Calculated properties

amorphous InGaZnO4, Ga atom (bonded to 5 O; 3.66 Å from the defect) at interstitial H (charge +1; as a hydroxyl; nearest metals Ga at 2.3 Å, Zn at 2.6 Å, In at 2.8 Å, In at 2.9 Å and In at 3.0 Å) by LAK on r²SCAN geometries (remark: such values missed their lab check; a learned potential made the glass; includes a lasting rearrangement of the glass) → quadrupole coupling C_Q of ⁷¹Ga 5.8 MHz